{"compound": "MgK₂C₂O₆", "space_group": "R3̄m", "method": "PBEsol0", "theoretical VBM–CBM gap [eV]": 6.9}
{"compound": "Pb₂HgI₄", "space_group": "C2/m", "method": "HISS", "theoretical VBM–CBM gap [eV]": 2.8}